DFT results

With r²SCAN+D3(BJ), we obtain for trigonal In3B3As4Sb2 (P3m1, no. 156) a N(E) within ~0.4 eV of E_F of 0.144 states/eV per atom.
Calculations on rhombohedral ScHf2Fe9 (R-3m, no. 166) (-3% axial strain in the [0001] direction) with vdW-DF2 yield a N(E) within ~0.4 eV of E_F of 1.164 states/eV per atom, a DOS spin polarization near E_F of -11.57 % and a largest local magnetic moment (spin contribution) of 1.634 μ_B.
With WC, we obtain for orthorhombic La2CuO4 (biaxial ε_∥ = +2%, (001) plane) a N(E) within ~0.4 eV of E_F of 0.157 states/eV per atom.
Calculations on cubic MnF3 (Pm-3m, no. 221) (spins antiparallel between neighbouring (111) planes) with r²SCAN yield a N(E) within ~0.4 eV of E_F of 0.608 states/eV per atom and a largest local magnetic moment (spin contribution) of 3.307 μ_B. When MnF3 (monoclinic, C2/c) is measured, the ordered moment is 4 μB (for Mn, 4.2 K).